DFT results

Crystal  System  Theory  Force pulling the Si back (at 8.53 fs) [eV/Å]  Force pulling the Si back (at 16.09 fs) [eV/Å]  Force pulling the Si back (at 23.94 fs) [eV/Å]  Force pulling the Si back (at 32.19 fs) [eV/Å]  Force pulling the Si back (at 42.73 fs) [eV/Å]  Force pulling the Si back (at 54.36 fs) [eV/Å]
bare C54-TiSi2(001)  recoil ejection of Si from the surface, kick 25° from the outward normal at a random open azimuth to the Si atom, which has 4 Si-Ti and 3 Si-Si bonds to the surface and is outermost, 1.57 nm² cell at 0 K, one trajectory after a recoil of 8.072 eV  r2SCAN molecular dynamics  0.96  0.83  1.48  2.32  1.89  1.55